Calculated properties

silicon–carbon bond scission by the HF₂⁻ ion in water for SiC or SiCO modeled as the cluster SiF₃-C(SiH₃)₃, explicit solvation by 3 further H2O, 1 mol dm⁻³ etchant, by an associative mechanism
functional: LC-ωPBE-D3(BJ)/SMD//B3LYP-D4
remark: this method missed its lab check; rough, as its top isn't a saddle
overall free-energy barrier ΔG‡ (25 °C, largest climb from the reactants or any earlier minimum): 100.8 kJ mol⁻¹
common logarithm of the transition-state theory (TST) rate per bond per second in 1 molar etchant at 25 °C: -4.9

cleavage of the Si–Si bond in the Si cluster model SiH(SiH₃)₂-SiH₃ by aqueous F⁻, 4 added explicit waters, c(etchant) = 1 mol/L, associative path instead of the lowest path located
functional: ωB97M-V/SMD//B3LYP-D4
remark: this method missed its lab check
overall free-energy barrier ΔG‡ (25 °C, largest climb from the reactants or any earlier minimum): 110.1 kJ mol⁻¹

aqueous conversion of [WF(OH)4(H2O)]⁻ (octahedral, triplet) to [WOF(OH)2]⁻ (square planar, singlet), mass-balanced with liquid-phase water
functional: PBE0-D3(BJ)/SMD//B3LYP-D4 with no outer waters
remark: not checked against measurements
standard free energy change ΔG° at 25 °C: 3.1 kJ mol⁻¹

fluorinated (001)-oriented m-HfO₂ slab with 7.6 bridge-bonded F atoms per nm², Ru atom (bonded to 10 C) of intact adsorbed Ru(EtCp)2, surface concentration Γ = 0.95 nm⁻²
functional: r2SCAN ΔSCF on r2SCAN+rVV10 geometries
remark: not checked against measurements; one of several forms of this termination; the surface is metastable, as it has a lower form; less sure for a transition metal in a compound
core-level Ru 3d5/2 binding-energy shift (relative to Ru bonded to 10 C in gaseous Ru(EtCp)2): 0.05 eV
initial-state part of the Ru 3d5/2 shift (relative to Ru bonded to 10 C in gaseous Ru(EtCp)2): 0.92 eV
final-state (screening) part of the Ru 3d5/2 shift (relative to Ru bonded to 10 C in gaseous Ru(EtCp)2): -0.87 eV

gaseous SiH2(NCO), name: dihydrido(isocyanato)silicon
functional: binary-encounter-Bethe (BEB) theory on G0W0 levels//ωB97X-D3(BJ)
remark: this method missed its lab check
maximum total electron-impact ionization cross section: 8.58 Å²

wurtzite gallium nitride (space group P6₃mc), Na-for-Ga substitution, defect charge +1, spin moment 3 μB, concentration 1·10²⁰ cm⁻³, neglecting scattering by free electrons and holes
functional: HSE06 (partly with r2SCAN force constants) + T-matrix and Boltzmann transport
remark: the same calculation in r2SCAN missed its lab check on dopants that give free carriers; the defect's scattering is probably a little low; leaves out scattering by the defect's spin or reorientation; the change in the bonds probably reaches beyond the atoms calculated; from a small supercell, whose images affect the defect strongly
mean defect scattering rate of 1 THz phonons: 0.48 ns⁻¹
mean defect scattering rate of 1.5 THz phonons: 2.5 ns⁻¹
mean defect scattering rate of 2 THz phonons: 8.5 ns⁻¹
mean defect scattering rate of 3 THz phonons: 55 ns⁻¹
mean defect scattering rate of 4 THz phonons: 140 ns⁻¹
mean defect scattering rate of 6 THz phonons: 70 ns⁻¹

amorphous In-Zn oxide (In:Zn = 5:1), O atom (bonded to 2 In and 1 Zn; 3.86 Å from the defect) at interstitial H (charge -1; as a hydroxyl; nearest metals In at 2.4 Å, In at 2.7 Å, In at 2.8 Å, In at 2.8 Å and Zn at 3.2 Å)
functional: r2SCAN meta-GGA
remark: such values missed their lab check; a learned potential made the glass; it may ionize in a larger cell; metals trap two of the electrons, and in HSE06 such forms are almost never as stable as charge +1; includes a lasting rearrangement of the glass
¹⁷O NMR quadrupolar coupling parameter C_Q: 2.31 MHz
electric-field-gradient (EFG) asymmetry η: 0.74

metathesis reaction GeCl₄ + Ga(CH₃)₃ → GeCl₃CH₃ + Ga(CH₃)₂Cl in the gas phase
functional: ωB97X-D3(BJ)
internuclear separation of the reacting Ge–Cl bond in the first reactant: 2.11 Å
MBO of the reacting Ge–Cl bond in reactant 1: 1.12
net charge on the Ge atom in reactant 1 by Hirshfeld partitioning: 0.42 e
Ga–C interatomic distance for the bond undergoing reaction in the second reactant: 1.97 Å
MBO of the reacting Ga–C bond in reactant 2: 1.03
Hirshfeld charge at the Ga center of the second reactant: 0.52 e

amorphous GaZnO_x (Ga/Zn = 5/1), O atom (bonded to 2 Ga and 1 Zn; to 2 Ga and 2 Zn without the defect; 2.84 Å from the defect) at an O vacancy (charge +2; the missing O was bonded to 3 Ga; nearest metals Ga at 2.0 Å, Ga at 2.1 Å, Ga at 2.7 Å, Ga at 2.7 Å and Zn at 3.2 Å)
functional: LAK on r2SCAN geometries
remark: such values missed their lab check; a learned potential made the glass
¹⁷O NMR quadrupolar coupling parameter C_Q: -4.66 MHz

single Mg adatom at a close-packed step of Al(100)
functional: DFT (PBEsol)
remark: the same calculation in r2SCAN+rVV10 missed its lab check on metal adatoms
adatom binding energy at the foot of the step, relative to the free atom (negative if bound): -1.694 eV

ordered In₀.₅Ga₀.₅As, knocked-on arsenic atom, CuAu-ordered zinc-blende lattice, knock-on atom bonded to 2 Ga and 2 In, 144-atom simulation cell at 0 K, recoil roughly 3° off [11̄1], 5° off the nearest bond, line of flight missing the Ga atom 2.5 Å ahead by 0.2 Å
functional: r2SCAN molecular dynamics
remark: not checked against measurements
TDE for any surviving defect: 9.52 eV
TDE for Frenkel pair production (PKA or any other atom): 9.52 eV

Br-passivated 2×1 Si(100) surface with each dimer atom capped by a single Br, one impact of a neutral 50 eV Ar atom, normal incidence, aim point 0.1 Å from the highest-lying Si, line–atom distances 0.77 Å (Br, 2.1 Å above top) and 0.10 Å (Si, at top), 0 K slab, depth = distance below the highest host atom, negative when above
functional: r2SCAN molecular dynamics
remark: one trajectory, not a mean
projectile depth after 0.8 fs: -5.87 Å
projectile depth after 5 fs: -5.22 Å
projectile depth after 9.2 fs: -4.57 Å
projectile depth after 13.5 fs: -3.92 Å
projectile depth after 18.2 fs: -3.29 Å
projectile depth after 20.7 fs: -3.06 Å

Ti at the Σ7 (111) twist grain boundary in fcc Cu, substituting for Cu, 0.86 solute atoms per nm²
functional: r2SCAN meta-GGA
remark: the solute changed the boundary's structure
minimum Ti–Cu separation: 2.48 Å
Bader charge on the titanium solute: 1.38 e
expansion normal to the boundary relative to the clean boundary: 0.02 Å

rhombohedral LaAlO3 (space group R-3c), Mn on Al's site, in its lowest form at each charge
functional: DD-r2SCAN
remark: rough, as the host's stress is far from linear; not checked against measurements
relaxation volume ΔV_rel of the 0 charge state: 6.2 Å^3

La-decorated O vacancy (2 adjacent Hf replaced with 2 La) in the vicinity of the a-HfO₂-on-a-In₃GaZn₂O₈ interface, a-HfO₂ side of interface 1, d = 0.1 Å
functional: HISS
remark: one site in one model; a metastable level in HSE06; involves a charge at which the stack's own anions bond to each other; the same calculation in HSE06 missed its lab check
(+2/+1) charge transition level above the VBM of amorphous In₃GaZn₂O₈: 1.79 eV

bare monoclinic ZrO2(-111), ordered monolayer of C6H6O (R-OH → RO* + H*, R = phenyl, H* on a surface anion), 4.51 molecules per nm², 2 per cell
functional: rev-vdW-DF2
remark: this kind of calculation missed its lab check
monolayer thickness d between the uppermost atoms of the uncoated substrate and of the molecules, neglecting H: 4.6 Å

hydrogen-terminated Si₀.₅Ge₀.₅(100) (2×1 reconstruction, one hydrogen atom at each end of every dimer), band of the rock of CH3 bonded to N (mixed with the rock of CH3 bonded to C; the higher in wavenumber of 2 such; 3 modes per cell) at the reacting site after the step Si-H* + Hf(NEtMe)4 → Si-Hf(NEtMe)3* + HNEtMe, supercell cross-section 1.2 nm²
functional: r2SCAN+rVV10
remark: one random arrangement of the alloy; the product may have lower forms
harmonic vibrational frequency (intensity-weighted average): 1239 1/cm

the reaction SiHCl3* → SiHCl2* + Cl* on Si-terminated tetragonal MoSi2(112) precovered with 4.0 N(CH3)2 per nm², 1.24 nm² cell
functional: optB88-vdW//rev-vdW-DF2
remark: the same calculation in rev-vdW-DF2 missed its lab check on clean surfaces' barriers; the barrier may be too low, as DFT didn't follow the whole path
activation energy from the adsorbed reactant: 1.02 eV
activation energy of the reverse reaction from the separately adsorbed products: 1.49 eV
apparent activation barrier, referenced to the gas-phase reactant: 0.58 eV

Si₀.₅Ge₀.₅(001)/SiO₂ heterostructure with the Si₀.₅Ge₀.₅ epitaxially strained to Si, O atom (bonded to 2 Si at 1.60 to 1.64 Å with an angle of 145°; 3.2 Å from the defect's centre; 0.8 Å into the amorphous SiO2 from the interface) at a Si dangling bond (backed by two Si and one Ge, a model of the Pb1 centre) (charge -1; 0.7 Å into the Si0.5Ge0.5 from the interface) in a stack
functional: PBEsol ΔSCF on HSE06 geometries
remark: atoms' shifts narrowly missed their lab check; one small model of the interface; the alloy is an ordered stand-in
defect-induced shift in the O 1s binding energy of the same atom: -0.61 eV
initial-state contribution to the O 1s core-level shift relative to the same atom without the defect: -0.53 eV
ΔEB^final(O 1s), screening term only, vs. the same atom without the defect: -0.08 eV

α-cristobalite SiO2(101) with 4.9 single silanols per nm², band of the Si-O stretch of OH bonded to Si (mixed with the bend of OH bonded to Si; motion of the slab's own bonds; 2 modes per cell) at the reacting site after the step O-Mo(NMe2)3* → O-MoH(NMe2)2* + MeN=CH2 (earlier: Mo(NMe2)4 binds at O-H and loses NMe2 as HNMe2), 1.6 nm² cell
functional: rev-vdW-DF2
remark: the product may have lower forms
mean length of the bonds involved in the stretch: 1.635 Å

wurtzite Al₀.₆₇Sc₀.₃₃N(0001) capacitor with short-circuited Mo(110) electrodes, 8 cation planes thick, ordered alloy with zigzag chains of the rarer cation, bcc Mo strained to fit the film, abrupt single-domain model, with Pt in place of the metal of the electrode's first plane at its top interface, at the top electrode
functional: LDA on r2SCAN+rVV10 geometries
remark: the same calculation in r2SCAN+rVV10 missed its lab check; an electrode reconstructed; includes any change in the interface's bonding
electron barrier change ΔΦn upon polarization switching (away from the electrode minus toward it): 0.22 eV

interstitial H in a non-crystalline In-Hf-Zn mixed oxide (In:Hf:Zn = 3:1:2 by moles of metal), sample #4 (145 atoms), Fermi level at the CBM, relative to ½H₂
functional: DD-PBE0
remark: a learned potential made the glass; not checked against measurements; includes a lasting rearrangement of the glass
minimum formation energy across sites in the -1 charge state (O–H configuration with two electrons trapped nearby): -0.36 eV

oxygen vacancy with an added hydrogen atom near the interface of monoclinic HfO₂(001) deposited on amorphous SiO₂, a-SiO₂ side of interface 1, d = 0.6 Å
functional: r2SCAN meta-GGA
remark: one site in one model; its rebonding leaves an atom further out short of a bond; not checked against measurements
binding energy (positive if bound) relative to interstitial H 3.2 Å into the amorphous SiO2 (Fermi level at the CBM of monoclinic HfO2): 0.83 eV

GaAs (gallium arsenide) (space group F4̄3m), V_As at the As core of the Lomer edge dislocation, Burgers vector 1/2⟨110⟩, line along ⟨110⟩, glide plane (001), core structure: 5/7 ring, one defect per 16.0 Å of line
functional: r2SCAN meta-GGA
remark: not checked against measurements; the crystal between the cell's cores is strongly sheared
bulk defect level (+1/-1) above Ev: 0.57 eV
bulk defect level (-1/-3) above Ev: 0.81 eV

interstitial Rh in amorphous SnO₂, +3 charge state, Fermi level at the middle of the gap, averaged over supercells using the most stable site in each
functional: HSE06 on r2SCAN geometries
remark: not checked against measurements; a learned potential made the glass; charge or spin leaves the guest in some cells; an electronic state is unsure; this method may prefer other sites
solution energy referenced to the isolated Rh atom: -7.21 eV

initially clean W(110) with 21.2 O atoms added per nm², recoil ejection of O from the surface, 9.18 eV primary knock-on atom O in the topmost position, 1 O–W bond to the slab, directed along the normal toward vacuum, 0.85 nm² cell, 0 K, one simulation
functional: r2SCAN molecular dynamics
force on O at 5.41 fs (positive back toward the surface): 7.59 eV/Å
force on O at 12.45 fs (positive back toward the surface): 4.25 eV/Å
force on O at 21.87 fs (positive back toward the surface): 2.34 eV/Å
force on O at 36.22 fs (positive back toward the surface): 1.16 eV/Å
force on O at 57.03 fs (positive back toward the surface): 0.43 eV/Å

a shorted capacitor of polar (Pca21) Hf0.5Zr0.5O2 (111) between Rh(111) electrodes, 6 cation planes thick, ordered alloy, fcc Rh strained to fit the film, abrupt single-domain model, polarization counted from cubic fluorite, with 1/2 O added and 1/2 H added for each outermost cation at its top interface, polarized away from the top interface, at the interface that the polarization points away from
functional: r2SCAN+rVV10
remark: not checked against measurements
interlayer spacing between the last cation layer of the film and the first electrode layer: 3.58 Å
out-of-plane buckling of the electrode's atomic layer adjacent to the film: 0.19 Å
Bader charge per unit area of the electrode half nearer the interface: 2.86 e/nm²
average atoms-in-molecules (AIM) charge q(H) of the film's outermost hydrogen: 0.60 e
average atoms-in-molecules (AIM) charge q(O) of the film's outermost oxygen: -1.21 e
height of the film's outermost H atom relative to its last cation plane: 1.76 Å

solid Cr(C5H5)(allyl)(CO)2, molecular crystal, space group P21/c, 8 formula units per primitive cell, an ordered model of a disordered crystal
functional: r2SCAN-D4//rev-vdW-DF2
remark: the same calculation in rev-vdW-DF2 missed its lab check on differences between like compounds; melting and decomposition are ignored; this method overstates metal-organics' vapor pressures, on average over tenfold
log10 vapour pressure (Pa) at 25 °C: 1.2
log10 vapour pressure (Pa) at 75 °C: 3.2
log10 vapour pressure (Pa) at 125 °C: 4.7
T_sub(P_vap = 1 Torr): 320 K

3C-gallium phosphide, Ga self-interstitial, total spin moment of 0 μB in the +1 charge state and 1 μB in the 0 charge state
functional: r2SCAN meta-GGA
remark: one charge is never the lowest (negative U); this method missed its lab check
trap level Et − Ev (0/+1): 1.76 eV
trap depth Ec − Et (0/+1): 0.08 eV

non-crystalline In–Ga–Zn oxide with [In]:[Ga]:[Zn] = 1:3:6, Zn atom (bonded to 4 O; 3.07 Å from the defect) at interstitial H (charge -1; as H on metal; nearest metals Zn at 1.6 Å, Zn at 1.8 Å, Ga at 2.5 Å, Zn at 3.1 Å and Zn at 3.3 Å)
functional: r2SCAN meta-GGA
remark: not checked against measurements; a learned potential made the glass; usually not the lowest form at this charge; without the cell's charged background, about 0.2 eV higher per unit of positive charge; with the core hole its sign may differ
Zn 1s binding energy shift in the initial-state approximation, relative to the Zn mean in the pristine film: 0.07 eV
ΔEB(Zn 1s, initial state) with respect to the same site in the defect-free cell: 0.13 eV

polar orthorhombic (Pca21) Hf0.75Zr0.25O2 with Si on 3.12% of the cation sites, stress-free, one quasi-random Hf23Zr8SiO64 cell
functional: HSE06 hybrid DFT
remark: not checked against measurements
bulk modulus K (VRH): 191 GPa
shear modulus (Voigt–Reuss–Hill average): 101 GPa

gaseous ReOCl2, name: dichlorooxorhenium
functional: G0W0@ωB97X-D3(BJ)//ωB97X-D3(BJ)
remark: not checked against measurements
binding energy of occupied level 7, counted from the highest, with levels of like energy grouped: 13.0 eV
binding energy of occupied level 8, counted from the highest, with levels of like energy grouped: 13.3 eV
binding energy of occupied level 9, counted from the highest, with levels of like energy grouped: 13.6 eV
binding energy of occupied level 10, counted from the highest, with levels of like energy grouped: 14.7 eV
binding energy of occupied level 11, counted from the highest, with levels of like energy grouped: 14.9 eV
binding energy of occupied level 12, counted from the highest, with levels of like energy grouped: 15.5 eV